Calculated properties

1. bare hexagonal La2O3(0001), reaction La* + NbCl5(g) → [1 Nb in La's place, with 2 Cl adsorbed]* + LaCl3(g) at a top La atom (originally bonded to 6 O), 1.20 nm² cell: RPBE//r²SCAN+rVV10 (remark: not checked against measurements) ΔE of the conversion reaction -2.81 eV
2. bare CaO(100), reaction Ca* + MoF6(g) → [1 Mo in Ca's place, with 4 F adsorbed]* + CaF2(g) at a top Ca atom (originally bonded to 5 O), 1.37 nm² cell: RPBE//r²SCAN+rVV10 (remark: not checked against measurements) ΔE of the conversion reaction -4.94 eV
3. adsorbate-free Cu2O(111), reaction Cu* + TaCl5(g) → [1 Ta in Cu's place, with 4 Cl adsorbed]* + CuCl(g) at a top Cu atom (originally bonded to 1 O), 1.24 nm² cell: r²SCAN+rVV10 (remark: not checked against measurements; a state may be metastable; another spin state is close in energy; its electronic state is in doubt; the new atom lies far from the old one's site) ΔE of the conversion reaction -1.41 eV
4. amorphous SiO2 containing 1.4 free OH per nm², reaction Si* + 2 Al(C2H5)3(g) → [2 Al in Si's place, with 2 C2H5 adsorbed]* + Si(C2H5)4(g) at a top Si atom (originally bonded to 4 O), 1.45 nm² cell: HSE06-D3(BJ)//r²SCAN+rVV10 (remark: not checked against measurements; a state may be metastable; another Si also takes a fifth neighbour, which the equation doesn't show; one patch of a glass that a learned potential made; the site is in a strained three-membered ring; the surface is metastable, as it has a lower form) ΔE of the conversion reaction -5.50 eV